Relaxed structures from a DFT study of Ti at the Σ19 (331)[1-10] symmetric tilt grain boundary in fcc Al

They can include metastable forms and reference structures, such as a clean host or a free molecule. Learned potentials proposed many of the starting structures, and made any amorphous part.

A periodic cell (Al149Ti), relaxed in r2SCAN with the first 25 atoms held:
150
Lattice="7.0616 -6.1562 0 7.0616 6.1562 0 0 0 28.4413" pbc="T T T"
Al 2.824 -1.581 0
Al 5.649 -1.581 0
Al 8.474 -1.581 0
Al 11.299 -1.581 0
Al 7.062 4.575 0
Al 1.412 0.631 1.297
Al 4.237 0.631 1.297
Al 7.062 0.631 1.297
Al 9.886 0.631 1.297
Al 12.711 0.631 1.297
Al 4.237 -3.211 1.921
Al 7.062 -3.211 1.921
Al 9.887 -3.211 1.921
Al 5.649 2.945 1.921
Al 8.474 2.945 1.921
Al 4.237 -3.211 26.52
Al 7.062 -3.211 26.52
Al 9.887 -3.211 26.52
Al 5.649 2.945 26.52
Al 8.474 2.945 26.52
Al 1.412 0.631 27.145
Al 4.237 0.631 27.145
Al 7.062 0.631 27.145
Al 9.886 0.631 27.145
Al 12.711 0.631 27.145
Al 2.827 -1.011 2.974
Al 5.654 -1.018 2.972
Al 8.472 -1.018 2.974
Al 11.303 -1.009 2.977
Al 7.063 5.143 2.973
Al 5.657 -4.84 3.933
Al 8.479 -4.844 3.935
Al 4.246 1.315 3.929
Al 7.068 1.32 3.928
Al 9.887 1.318 3.929
Al 4.247 -2.598 4.789
Al 7.069 -2.605 4.802
Al 9.889 -2.598 4.794
Al 5.66 3.566 4.796
Al 8.479 3.567 4.793
Al 2.843 -0.32 5.717
Al 5.668 -0.319 5.72
Al 8.479 -0.317 5.718
Al 11.301 -0.32 5.718
Al 7.073 5.835 5.723
Al 5.66 -4.201 6.675
Al 8.492 -4.202 6.677
Al 4.261 1.965 6.66
Al 7.077 1.981 6.672
Al 9.892 1.964 6.661
Al 4.262 -1.938 7.548
Al 9.895 -1.937 7.545
Al 7.08 -1.936 7.562
Al 5.664 4.244 7.562
Al 8.495 4.243 7.562
Al 7.081 -5.793 8.506
Al 2.86 0.347 8.479
Al 11.304 0.347 8.477
Al 5.679 0.363 8.483
Al 8.489 0.36 8.484
Al 5.683 -3.542 9.435
Al 8.49 -3.545 9.44
Al 4.261 2.618 9.435
Al 7.085 2.639 9.45
Al 9.913 2.622 9.433
Al 4.266 -1.284 10.277
Al 7.09 -1.274 10.282
Al 9.914 -1.284 10.276
Al 5.689 4.886 10.305
Al 8.491 4.886 10.305
Ti 7.089 -5.132 11.235
Al 5.681 1.02 11.247
Al 8.505 1.027 11.245
Al 2.835 1.026 11.255
Al 11.348 1.024 11.252
Al 5.673 -2.937 12.266
Al 8.509 -2.939 12.269
Al 4.284 3.215 12.317
Al 7.091 3.176 12.335
Al 9.903 3.214 12.317
Al 1.44 -0.63 12.927
Al 4.27 -0.626 12.933
Al 7.1 -0.629 12.916
Al 9.918 -0.63 12.932
Al 12.749 -0.635 12.927
Al 7.102 -4.625 14.133
Al 2.888 1.58 14.244
Al 5.698 1.557 14.244
Al 8.506 1.552 14.245
Al 11.317 1.576 14.247
Al 1.46 -0.628 15.52
Al 4.293 -0.644 15.53
Al 7.106 -0.649 15.523
Al 9.921 -0.645 15.529
Al 12.753 -0.63 15.518
Al 5.702 -2.981 16.104
Al 8.503 -2.979 16.096
Al 4.282 3.206 16.156
Al 7.105 3.205 16.164
Al 9.925 3.206 16.157
Al 7.104 -5.148 17.208
Al 2.87 1.006 17.203
Al 5.696 1.001 17.208
Al 8.51 1.001 17.21
Al 11.337 1.005 17.204
Al 4.277 -1.321 18.156
Al 7.098 -1.328 18.153
Al 9.918 -1.322 18.155
Al 5.69 4.847 18.152
Al 8.51 4.849 18.154
Al 5.683 -3.559 19.016
Al 8.509 -3.56 19.017
Al 4.274 2.596 19.015
Al 7.097 2.604 19.017
Al 9.922 2.599 19.015
Al 7.093 -5.833 19.944
Al 2.856 0.321 19.949
Al 11.331 0.322 19.949
Al 5.681 0.321 19.951
Al 8.502 0.321 19.952
Al 4.261 -1.954 20.892
Al 7.087 -1.955 20.896
Al 9.914 -1.954 20.892
Al 5.677 4.209 20.891
Al 8.503 4.209 20.893
Al 5.671 -4.215 21.773
Al 8.497 -4.217 21.773
Al 4.259 1.942 21.777
Al 7.084 1.944 21.777
Al 9.909 1.942 21.778
Al 2.846 -0.333 22.717
Al 5.667 -0.336 22.719
Al 8.491 -0.335 22.719
Al 11.314 -0.331 22.717
Al 7.079 5.822 22.718
Al 4.249 -2.607 23.651
Al 7.072 -2.61 23.65
Al 9.897 -2.607 23.652
Al 5.662 3.549 23.654
Al 8.486 3.55 23.654
Al 5.66 -4.85 24.513
Al 8.485 -4.849 24.513
Al 4.249 1.306 24.513
Al 7.071 1.306 24.512
Al 9.894 1.307 24.514
Al 2.83 -1.017 25.468
Al 5.655 -1.019 25.468
Al 8.474 -1.018 25.467
Al 11.3 -1.015 25.466
Al 7.065 5.142 25.467

A periodic cell (Al149Ti), relaxed in r2SCAN with the first 25 atoms held:
150
Lattice="7.0616 -6.1562 0 7.0616 6.1562 0 0 0 28.4413" pbc="T T T"
Al 2.824 -1.581 0
Al 5.649 -1.581 0
Al 8.474 -1.581 0
Al 11.299 -1.581 0
Al 7.062 4.575 0
Al 1.412 0.631 1.297
Al 4.237 0.631 1.297
Al 7.062 0.631 1.297
Al 9.886 0.631 1.297
Al 12.711 0.631 1.297
Al 4.237 -3.211 1.921
Al 7.062 -3.211 1.921
Al 9.887 -3.211 1.921
Al 5.649 2.945 1.921
Al 8.474 2.945 1.921
Al 4.237 -3.211 26.52
Al 7.062 -3.211 26.52
Al 9.887 -3.211 26.52
Al 5.649 2.945 26.52
Al 8.474 2.945 26.52
Al 1.412 0.631 27.145
Al 4.237 0.631 27.145
Al 7.062 0.631 27.145
Al 9.886 0.631 27.145
Al 12.711 0.631 27.145
Al 2.829 -1.013 2.973
Al 5.65 -1.013 2.975
Al 8.475 -1.01 2.977
Al 11.3 -1.01 2.975
Al 7.063 5.146 2.977
Al 5.658 -4.839 3.934
Al 8.483 -4.84 3.935
Al 4.244 1.316 3.936
Al 7.069 1.319 3.93
Al 9.896 1.317 3.934
Al 4.246 -2.595 4.793
Al 7.07 -2.597 4.796
Al 9.896 -2.596 4.793
Al 5.659 3.565 4.795
Al 8.485 3.565 4.794
Al 2.841 -0.32 5.728
Al 5.667 -0.324 5.724
Al 8.485 -0.323 5.726
Al 11.314 -0.317 5.729
Al 7.077 5.84 5.731
Al 5.668 -4.194 6.676
Al 8.492 -4.196 6.678
Al 4.258 1.957 6.673
Al 7.081 1.96 6.667
Al 9.904 1.96 6.671
Al 4.264 -1.936 7.554
Al 7.084 -1.947 7.572
Al 9.904 -1.938 7.558
Al 5.674 4.227 7.552
Al 8.496 4.229 7.553
Al 7.091 -5.809 8.495
Al 2.859 0.343 8.49
Al 5.686 0.34 8.494
Al 8.493 0.34 8.496
Al 11.318 0.342 8.491
Al 4.277 2.625 9.427
Al 7.094 2.636 9.431
Al 9.911 2.625 9.429
Al 5.685 -3.549 9.466
Al 8.502 -3.548 9.47
Al 4.283 -1.3 10.286
Al 7.097 -1.311 10.322
Al 9.911 -1.302 10.291
Al 5.683 4.888 10.292
Al 8.505 4.888 10.292
Al 2.879 1.029 11.227
Al 5.694 1.04 11.238
Al 8.507 1.037 11.238
Al 11.322 1.029 11.227
Al 7.101 -5.106 11.305
Al 4.271 3.229 12.298
Al 7.097 3.22 12.29
Al 9.931 3.228 12.297
Al 5.697 -2.954 12.408
Al 8.504 -2.954 12.406
Al 1.47 -0.618 12.915
Al 4.285 -0.607 12.917
Al 7.107 -0.583 12.93
Al 9.924 -0.607 12.917
Al 12.739 -0.618 12.914
Ti 7.102 -4.731 14.221
Al 2.866 1.576 14.221
Al 5.69 1.613 14.221
Al 8.516 1.616 14.221
Al 11.338 1.57 14.221
Al 1.47 -0.618 15.527
Al 4.285 -0.607 15.525
Al 7.106 -0.583 15.512
Al 9.923 -0.607 15.525
Al 12.739 -0.618 15.527
Al 5.697 -2.954 16.034
Al 8.504 -2.954 16.036
Al 4.271 3.229 16.144
Al 9.931 3.228 16.145
Al 7.097 3.22 16.151
Al 7.101 -5.106 17.137
Al 2.879 1.029 17.214
Al 5.694 1.04 17.204
Al 8.507 1.036 17.203
Al 11.322 1.028 17.215
Al 7.097 -1.311 18.12
Al 5.683 4.888 18.15
Al 4.283 -1.3 18.156
Al 9.911 -1.302 18.15
Al 8.505 4.887 18.15
Al 5.685 -3.549 18.976
Al 8.502 -3.548 18.972
Al 4.277 2.625 19.015
Al 7.094 2.636 19.011
Al 9.911 2.625 19.012
Al 7.091 -5.809 19.947
Al 5.686 0.34 19.947
Al 8.493 0.34 19.946
Al 2.859 0.343 19.952
Al 11.318 0.342 19.951
Al 4.264 -1.936 20.888
Al 7.084 -1.947 20.869
Al 9.904 -1.938 20.884
Al 5.674 4.227 20.89
Al 8.496 4.229 20.888
Al 5.668 -4.194 21.765
Al 8.492 -4.196 21.764
Al 4.258 1.957 21.768
Al 7.081 1.96 21.775
Al 9.904 1.96 21.771
Al 2.841 -0.32 22.714
Al 5.667 -0.323 22.717
Al 8.485 -0.323 22.716
Al 11.314 -0.317 22.713
Al 7.076 5.84 22.71
Al 4.246 -2.595 23.649
Al 7.07 -2.597 23.645
Al 9.896 -2.596 23.648
Al 5.659 3.565 23.646
Al 8.485 3.565 23.648
Al 5.658 -4.839 24.508
Al 8.483 -4.84 24.506
Al 4.244 1.316 24.506
Al 7.069 1.319 24.512
Al 9.895 1.317 24.508
Al 2.829 -1.013 25.469
Al 5.651 -1.013 25.466
Al 8.475 -1.01 25.465
Al 11.3 -1.01 25.466
Al 7.063 5.146 25.465

A periodic cell (Al149Ti), relaxed in r2SCAN with the first 25 atoms held:
150
Lattice="7.0616 -6.1562 0 7.0616 6.1562 0 0 0 28.4413" pbc="T T T"
Al 2.824 -1.581 0
Al 5.649 -1.581 0
Al 8.474 -1.581 0
Al 11.299 -1.581 0
Al 7.062 4.575 0
Al 1.412 0.631 1.297
Al 4.237 0.631 1.297
Al 7.062 0.631 1.297
Al 9.886 0.631 1.297
Al 12.711 0.631 1.297
Al 4.237 -3.211 1.921
Al 7.062 -3.211 1.921
Al 9.887 -3.211 1.921
Al 5.649 2.945 1.921
Al 8.474 2.945 1.921
Al 4.237 -3.211 26.52
Al 7.062 -3.211 26.52
Al 9.887 -3.211 26.52
Al 5.649 2.945 26.52
Al 8.474 2.945 26.52
Al 1.412 0.631 27.145
Al 4.237 0.631 27.145
Al 7.062 0.631 27.145
Al 9.886 0.631 27.145
Al 12.711 0.631 27.145
Al 2.829 -1.012 2.977
Al 5.652 -1.012 2.977
Al 8.476 -1.013 2.98
Al 11.304 -1.012 2.981
Al 7.065 5.143 2.98
Al 5.659 -4.846 3.931
Al 8.485 -4.846 3.93
Al 4.252 1.309 3.932
Al 7.074 1.302 3.931
Al 9.893 1.301 3.931
Al 4.247 -2.604 4.791
Al 7.075 -2.603 4.795
Al 9.897 -2.604 4.797
Al 5.663 3.551 4.792
Al 8.486 3.554 4.789
Al 2.842 -0.324 5.728
Al 5.674 -0.328 5.727
Al 8.493 -0.341 5.743
Al 11.312 -0.329 5.732
Al 7.083 5.833 5.728
Al 5.66 -4.212 6.66
Al 8.496 -4.208 6.666
Al 4.268 1.947 6.66
Al 7.094 1.946 6.664
Al 9.9 1.945 6.664
Al 4.259 -1.945 7.543
Al 5.682 4.212 7.542
Al 7.09 -1.959 7.579
Al 9.913 -1.958 7.581
Al 8.504 4.23 7.559
Al 7.086 -5.809 8.498
Al 2.865 0.349 8.5
Al 5.697 0.324 8.496
Al 8.508 0.318 8.52
Al 11.314 0.324 8.491
Al 5.665 -3.553 9.406
Al 4.295 2.602 9.404
Al 7.107 2.627 9.42
Al 9.918 2.628 9.421
Al 8.509 -3.554 9.459
Al 4.29 -1.31 10.287
Al 7.117 -1.34 10.331
Al 9.91 -1.34 10.333
Al 5.677 4.846 10.285
Al 8.509 4.879 10.301
Al 7.096 -5.115 11.243
Al 2.878 1.041 11.245
Al 5.706 1.026 11.238
Al 11.332 1.026 11.238
Al 8.521 1.061 11.245
Ti 8.519 -2.952 12.292
Al 5.713 -2.937 12.301
Al 4.265 3.223 12.301
Al 7.096 3.239 12.291
Al 9.939 3.244 12.289
Al 1.456 -0.599 12.916
Al 4.284 -0.607 12.922
Al 7.12 -0.6 12.923
Al 9.925 -0.602 12.923
Al 12.756 -0.611 12.923
Al 7.093 -4.539 14.204
Al 2.889 1.619 14.205
Al 5.71 1.604 14.242
Al 8.524 1.624 14.203
Al 11.335 1.603 14.244
Al 1.459 -0.583 15.508
Al 4.285 -0.595 15.519
Al 7.11 -0.587 15.523
Al 9.938 -0.587 15.522
Al 12.76 -0.597 15.517
Al 8.519 -2.9 16.069
Al 7.112 3.25 16.145
Al 9.928 3.25 16.142
Al 5.687 -2.904 16.162
Al 4.29 3.252 16.162
Al 7.112 -5.092 17.178
Al 5.696 1.047 17.201
Al 11.342 1.048 17.2
Al 2.863 1.065 17.181
Al 8.518 1.052 17.203
Al 1.45 -1.261 18.147
Al 7.104 -1.281 18.149
Al 9.919 -1.282 18.15
Al 4.273 -1.271 18.153
Al 5.688 4.883 18.15
Al 5.687 -3.52 19.013
Al 8.509 -3.521 19.008
Al 4.271 2.635 19.013
Al 7.1 2.637 19.012
Al 9.918 2.639 19.011
Al 7.092 -5.798 19.945
Al 2.857 0.359 19.948
Al 5.679 0.356 19.946
Al 11.328 0.355 19.942
Al 8.502 0.355 19.951
Al 4.264 -1.923 20.889
Al 7.087 -1.925 20.888
Al 9.91 -1.925 20.889
Al 5.674 4.232 20.886
Al 8.499 4.233 20.889
Al 5.669 -4.187 21.775
Al 8.495 -4.187 21.769
Al 4.26 1.967 21.776
Al 7.079 1.968 21.772
Al 9.906 1.969 21.773
Al 2.842 -0.311 22.715
Al 5.664 -0.314 22.714
Al 8.487 -0.314 22.716
Al 11.315 -0.315 22.712
Al 7.078 5.844 22.715
Al 7.072 -2.591 23.65
Al 9.898 -2.592 23.649
Al 8.485 3.567 23.65
Al 4.246 -2.59 23.653
Al 5.66 3.563 23.651
Al 5.656 -4.838 24.51
Al 8.484 -4.837 24.51
Al 4.247 1.317 24.512
Al 7.071 1.318 24.51
Al 9.893 1.319 24.51
Al 2.827 -1.011 25.468
Al 5.651 -1.01 25.467
Al 8.476 -1.009 25.466
Al 11.301 -1.009 25.464
Al 7.064 5.145 25.468

A periodic cell (Al149Ti), relaxed in r2SCAN with the first 25 atoms held:
150
Lattice="7.0616 -6.1562 0 7.0616 6.1562 0 0 0 28.4413" pbc="T T T"
Al 2.824 -1.581 0
Al 5.649 -1.581 0
Al 8.474 -1.581 0
Al 11.299 -1.581 0
Al 7.062 4.575 0
Al 1.412 0.631 1.297
Al 4.237 0.631 1.297
Al 7.062 0.631 1.297
Al 9.886 0.631 1.297
Al 12.711 0.631 1.297
Al 4.237 -3.211 1.921
Al 7.062 -3.211 1.921
Al 9.887 -3.211 1.921
Al 5.649 2.945 1.921
Al 8.474 2.945 1.921
Al 4.237 -3.211 26.52
Al 7.062 -3.211 26.52
Al 9.887 -3.211 26.52
Al 5.649 2.945 26.52
Al 8.474 2.945 26.52
Al 1.412 0.631 27.145
Al 4.237 0.631 27.145
Al 7.062 0.631 27.145
Al 9.886 0.631 27.145
Al 12.711 0.631 27.145
Al 2.826 -1.012 2.974
Al 5.653 -1.012 2.975
Al 8.474 -1.014 2.977
Al 11.303 -1.014 2.974
Al 7.066 5.146 2.974
Al 5.662 -4.836 3.929
Al 8.485 -4.836 3.929
Al 4.254 1.312 3.93
Al 7.073 1.301 3.936
Al 9.888 1.307 3.933
Al 4.24 -2.6 4.782
Al 7.073 -2.594 4.793
Al 9.904 -2.601 4.78
Al 5.669 3.554 4.782
Al 8.479 3.556 4.781
Al 2.834 -0.319 5.713
Al 5.664 -0.326 5.735
Al 8.492 -0.328 5.736
Al 11.326 -0.32 5.713
Al 7.084 5.854 5.726
Al 5.666 -4.179 6.67
Al 8.499 -4.179 6.669
Al 4.269 1.953 6.659
Al 7.083 1.958 6.671
Al 9.893 1.954 6.657
Al 4.242 -1.937 7.532
Al 9.926 -1.939 7.532
Al 5.683 4.238 7.538
Al 8.492 4.235 7.538
Al 7.087 -1.922 7.593
Al 7.089 -5.79 8.5
Al 2.856 0.346 8.482
Al 5.69 0.339 8.506
Al 8.493 0.335 8.508
Al 11.325 0.344 8.479
Al 5.691 -3.517 9.438
Al 8.501 -3.518 9.436
Al 4.274 2.631 9.416
Al 7.098 2.649 9.416
Al 9.916 2.63 9.416
Al 4.28 -1.292 10.278
Ti 7.094 -1.266 10.334
Al 9.91 -1.289 10.28
Al 5.684 4.866 10.283
Al 8.51 4.872 10.281
Al 7.098 -5.15 11.234
Al 2.855 1.026 11.241
Al 5.687 1.034 11.221
Al 8.515 1.029 11.224
Al 11.349 1.026 11.242
Al 5.696 -2.915 12.248
Al 8.507 -2.918 12.25
Al 4.268 3.24 12.286
Al 7.107 3.21 12.265
Al 9.938 3.237 12.293
Al 1.438 -0.637 12.925
Al 4.255 -0.591 12.926
Al 7.105 -0.568 12.947
Al 9.957 -0.587 12.924
Al 12.773 -0.637 12.925
Al 7.104 -4.531 14.192
Al 2.847 1.613 14.227
Al 5.679 1.599 14.209
Al 8.532 1.595 14.207
Al 11.363 1.611 14.226
Al 1.454 -0.603 15.517
Al 4.284 -0.613 15.519
Al 7.106 -0.625 15.513
Al 9.925 -0.612 15.52
Al 12.753 -0.604 15.516
Al 7.101 3.226 16.122
Al 5.691 -2.931 16.154
Al 8.512 -2.931 16.153
Al 4.274 3.234 16.157
Al 9.928 3.234 16.152
Al 7.101 -5.13 17.202
Al 2.866 1.026 17.203
Al 5.691 1.027 17.186
Al 8.51 1.028 17.186
Al 11.336 1.027 17.201
Al 5.684 4.858 18.15
Al 4.27 -1.298 18.152
Al 7.095 -1.294 18.154
Al 9.92 -1.297 18.153
Al 8.506 4.858 18.151
Al 5.681 -3.538 19.017
Al 8.506 -3.538 19.015
Al 4.268 2.614 19.015
Al 7.093 2.611 19.009
Al 9.916 2.617 19.015
Al 7.089 -5.814 19.946
Al 2.852 0.339 19.946
Al 5.674 0.344 19.945
Al 8.501 0.343 19.947
Al 11.324 0.339 19.946
Al 4.26 -1.939 20.889
Al 7.085 -1.938 20.889
Al 9.91 -1.94 20.888
Al 5.672 4.217 20.889
Al 8.494 4.218 20.889
Al 5.668 -4.199 21.777
Al 8.492 -4.2 21.777
Al 4.253 1.954 21.776
Al 7.078 1.952 21.773
Al 9.905 1.952 21.775
Al 2.838 -0.324 22.716
Al 5.662 -0.321 22.715
Al 8.489 -0.323 22.716
Al 11.312 -0.325 22.715
Al 7.076 5.832 22.715
Al 7.072 -2.6 23.649
Al 9.897 -2.6 23.65
Al 5.657 3.554 23.649
Al 8.481 3.554 23.65
Al 4.247 -2.6 23.651
Al 5.658 -4.845 24.511
Al 8.481 -4.843 24.513
Al 4.242 1.314 24.514
Al 7.068 1.31 24.511
Al 9.894 1.31 24.512
Al 2.825 -1.011 25.465
Al 5.651 -1.011 25.464
Al 8.476 -1.013 25.465
Al 11.302 -1.013 25.464
Al 7.062 5.142 25.466

A periodic cell (Al150Ti), relaxed in r2SCAN with the first 25 atoms held:
151
Lattice="7.0616 -6.1562 0 7.0616 6.1562 0 0 0 28.4413" pbc="T T T"
Al 2.824 -1.581 0
Al 5.649 -1.581 0
Al 8.474 -1.581 0
Al 11.299 -1.581 0
Al 7.062 4.575 0
Al 1.412 0.631 1.297
Al 4.237 0.631 1.297
Al 7.062 0.631 1.297
Al 9.886 0.631 1.297
Al 12.711 0.631 1.297
Al 4.237 -3.211 1.921
Al 7.062 -3.211 1.921
Al 9.887 -3.211 1.921
Al 5.649 2.945 1.921
Al 8.474 2.945 1.921
Al 4.237 -3.211 26.52
Al 7.062 -3.211 26.52
Al 9.887 -3.211 26.52
Al 5.649 2.945 26.52
Al 8.474 2.945 26.52
Al 1.412 0.631 27.145
Al 4.237 0.631 27.145
Al 7.062 0.631 27.145
Al 9.886 0.631 27.145
Al 12.711 0.631 27.145
Al 2.831 -1.02 2.964
Al 5.654 -1.02 2.962
Al 8.481 -1.02 2.957
Al 11.303 -1.019 2.958
Al 7.065 5.135 2.96
Al 5.665 -4.866 3.914
Al 8.487 -4.868 3.912
Al 4.252 1.299 3.91
Al 7.077 1.296 3.906
Al 9.906 1.295 3.913
Al 4.256 -2.621 4.764
Al 7.078 -2.62 4.761
Al 9.9 -2.619 4.762
Al 5.668 3.538 4.762
Al 8.49 3.534 4.765
Al 2.847 -0.35 5.696
Al 5.675 -0.349 5.694
Al 8.498 -0.347 5.691
Al 11.325 -0.349 5.691
Al 7.087 5.796 5.701
Al 5.684 -4.236 6.625
Al 8.5 -4.235 6.624
Al 4.258 1.917 6.614
Al 7.092 1.918 6.611
Al 9.922 1.921 6.619
Al 4.277 -1.982 7.507
Al 7.098 -1.968 7.512
Al 9.918 -1.981 7.504
Al 5.681 4.174 7.512
Al 8.515 4.173 7.513
Al 2.857 0.295 8.436
Al 5.682 0.292 8.431
Al 8.527 0.294 8.431
Al 11.347 0.295 8.443
Al 7.105 -5.853 8.455
Al 7.108 2.543 9.324
Al 5.701 -3.576 9.372
Al 8.516 -3.575 9.369
Al 4.281 2.56 9.356
Al 9.94 2.558 9.362
Al 4.279 -1.358 10.236
Al 9.946 -1.359 10.236
Al 5.711 4.81 10.235
Al 8.517 4.81 10.232
Al 7.11 -1.345 10.252
Al 7.117 -5.151 11.199
Al 5.694 0.928 11.165
Al 8.546 0.923 11.167
Al 2.882 0.979 11.167
Al 11.366 0.97 11.183
Ti 7.12 3.128 11.969
Al 5.691 -2.981 12.226
Al 8.543 -2.979 12.223
Al 4.318 3.17 12.174
Al 9.924 3.178 12.189
Al 4.285 -0.678 12.909
Al 7.117 -0.709 12.892
Al 9.97 -0.696 12.906
Al 12.768 -0.661 12.881
Al 1.503 -0.615 12.861
Al 8.567 1.507 14.045
Al 5.694 1.57 14.069
Al 7.12 -4.531 14.159
Al 11.354 1.629 14.215
Al 2.898 1.66 14.216
Al 7.232 3.847 14.362
Al 4.293 -0.553 15.528
Al 9.939 -0.57 15.53
Al 7.108 -0.518 15.505
Al 12.73 -0.503 15.574
Al 1.531 -0.427 15.564
Al 5.678 -2.871 16.136
Al 8.516 -2.876 16.139
Al 9.839 3.275 16.106
Al 4.321 3.263 16.151
Al 7.061 3.267 16.729
Al 7.098 -5.044 17.234
Al 11.31 1.121 17.223
Al 5.682 1.029 17.273
Al 8.518 1.039 17.259
Al 2.901 1.12 17.255
Al 4.259 -1.271 18.163
Al 7.094 -1.259 18.162
Al 9.92 -1.265 18.173
Al 1.469 -1.195 18.229
Al 12.711 -1.187 18.245
Al 5.67 -3.492 19.047
Al 8.508 -3.489 19.051
Al 4.286 2.673 19.067
Al 9.898 2.671 19.055
Al 7.09 2.62 19.242
Al 7.087 -5.763 19.989
Al 2.864 0.395 19.992
Al 5.669 0.355 19.999
Al 8.502 0.355 19.995
Al 11.304 0.402 19.992
Al 4.253 -1.908 20.916
Al 7.081 -1.906 20.917
Al 9.91 -1.905 20.921
Al 8.499 4.267 20.947
Al 5.663 4.268 20.956
Al 5.663 -4.166 21.806
Al 8.49 -4.165 21.807
Al 4.255 1.988 21.815
Al 9.9 1.988 21.811
Al 7.076 1.971 21.866
Al 2.839 -0.293 22.749
Al 8.489 -0.303 22.749
Al 11.306 -0.291 22.749
Al 5.66 -0.305 22.751
Al 7.07 5.863 22.751
Al 4.243 -2.583 23.669
Al 7.069 -2.58 23.673
Al 9.895 -2.582 23.673
Al 5.654 3.581 23.684
Al 8.485 3.579 23.681
Al 5.656 -4.827 24.529
Al 8.479 -4.825 24.531
Al 4.243 1.328 24.533
Al 7.068 1.324 24.546
Al 9.893 1.33 24.533
Al 2.828 -1.004 25.482
Al 5.649 -1.009 25.482
Al 8.476 -1.007 25.482
Al 11.297 -1.004 25.483
Al 7.061 5.153 25.481

A periodic cell (Al149Ti), relaxed in r2SCAN with the first 25 atoms held:
150
Lattice="7.0616 -6.1562 0 7.0616 6.1562 0 0 0 28.4413" pbc="T T T"
Al 2.824 -1.581 0
Al 5.649 -1.581 0
Al 8.474 -1.581 0
Al 11.299 -1.581 0
Al 7.062 4.575 0
Al 1.412 0.631 1.297
Al 4.237 0.631 1.297
Al 7.062 0.631 1.297
Al 9.886 0.631 1.297
Al 12.711 0.631 1.297
Al 4.237 -3.211 1.921
Al 7.062 -3.211 1.921
Al 9.887 -3.211 1.921
Al 5.649 2.945 1.921
Al 8.474 2.945 1.921
Al 4.237 -3.211 26.52
Al 7.062 -3.211 26.52
Al 9.887 -3.211 26.52
Al 5.649 2.945 26.52
Al 8.474 2.945 26.52
Al 1.412 0.631 27.145
Al 4.237 0.631 27.145
Al 7.062 0.631 27.145
Al 9.886 0.631 27.145
Al 12.711 0.631 27.145
Al 2.873 -1.008 2.98
Al 5.692 -1.004 2.983
Al 8.518 -1.007 2.983
Al 11.341 -1.009 2.982
Al 7.107 5.146 2.975
Al 5.744 -4.829 3.935
Al 8.569 -4.827 3.931
Al 4.332 1.324 3.933
Al 7.154 1.317 3.936
Al 9.98 1.322 3.933
Al 4.344 -2.585 4.796
Al 7.165 -2.581 4.8
Al 9.993 -2.585 4.8
Al 5.755 3.564 4.792
Al 8.578 3.562 4.794
Al 2.967 -0.305 5.732
Al 5.792 -0.306 5.738
Al 8.615 -0.31 5.737
Al 11.442 -0.306 5.729
Al 7.207 5.852 5.728
Al 5.82 -4.176 6.674
Al 8.641 -4.173 6.673
Al 4.412 1.974 6.67
Al 7.234 1.962 6.678
Al 10.051 1.97 6.677
Al 4.427 -1.917 7.56
Al 7.26 -1.909 7.577
Al 10.087 -1.918 7.56
Al 5.849 4.235 7.558
Al 8.665 4.237 7.56
Al 7.286 -5.769 8.498
Al 3.042 0.373 8.5
Al 5.877 0.358 8.517
Al 8.7 0.355 8.512
Al 11.527 0.367 8.49
Al 5.9 -3.489 9.441
Al 8.734 -3.497 9.438
Al 4.501 2.635 9.432
Al 7.314 2.64 9.435
Al 10.124 2.639 9.43
Al 4.482 -1.258 10.308
Al 10.156 -1.262 10.297
Al 1.667 -1.237 10.303
Al 5.916 4.914 10.29
Al 7.329 -1.248 10.369
Al 11.617 1.062 11.242
Al 7.365 -5.09 11.258
Al 3.148 1.047 11.264
Al 5.986 1.023 11.281
Al 8.784 1.042 11.268
Al 7.355 3.305 12.225
Al 10.189 3.302 12.24
Al 8.792 -2.895 12.285
Al 5.978 -2.847 12.282
Al 4.563 3.266 12.254
Al 1.815 -0.571 12.977
Al 4.685 -0.61 13.027
Ti 7.518 -0.573 13.049
Al 10.304 -0.581 12.956
Al 13.108 -0.583 12.961
Al 5.878 1.626 14.113
Al 8.649 1.728 14.106
Al 7.191 -4.49 14.187
Al 3.024 1.642 14.175
Al 11.445 1.706 14.172
Al 9.412 -0.669 15.393
Al 12.292 -0.679 15.42
Al 1.024 -0.696 15.45
Al 3.805 -0.714 15.489
Al 6.604 -0.697 15.497
Al 5.392 -2.978 16.25
Al 8.222 -2.957 16.194
Al 3.978 3.218 16.206
Al 6.819 3.188 16.173
Al 9.634 3.167 16.211
Al 6.811 -5.195 17.167
Al 2.563 0.973 17.182
Al 5.379 0.982 17.177
Al 8.209 0.972 17.209
Al 11.026 0.959 17.156
Al 6.843 -1.337 18.138
Al 9.652 -1.33 18.104
Al 12.482 -1.326 18.114
Al 8.248 4.817 18.131
Al 4.013 -1.332 18.161
Al 5.438 -3.589 19.016
Al 8.259 -3.577 19.011
Al 4.017 2.584 19.009
Al 6.839 2.577 19.006
Al 9.671 2.568 19.012
Al 6.874 -5.853 19.939
Al 2.637 0.309 19.945
Al 5.466 0.305 19.939
Al 8.285 0.299 19.936
Al 11.109 0.303 19.927
Al 4.074 -1.97 20.89
Al 6.895 -1.97 20.886
Al 9.72 -1.965 20.872
Al 5.478 4.193 20.872
Al 8.303 4.184 20.878
Al 5.507 -4.23 21.773
Al 8.33 -4.225 21.771
Al 4.095 1.928 21.77
Al 6.916 1.924 21.763
Al 9.74 1.924 21.768
Al 2.706 -0.345 22.711
Al 5.528 -0.344 22.712
Al 8.355 -0.345 22.712
Al 11.179 -0.347 22.706
Al 6.943 5.81 22.712
Al 9.797 -2.616 23.645
Al 5.561 3.54 23.646
Al 8.382 3.537 23.649
Al 4.147 -2.617 23.655
Al 6.972 -2.616 23.65
Al 8.392 -4.855 24.506
Al 4.155 1.3 24.508
Al 6.979 1.298 24.51
Al 9.805 1.296 24.508
Al 12.628 1.298 24.506
Al 2.784 -1.018 25.463
Al 5.607 -1.017 25.465
Al 8.434 -1.018 25.464
Al 11.258 -1.019 25.463
Al 7.021 5.138 25.466
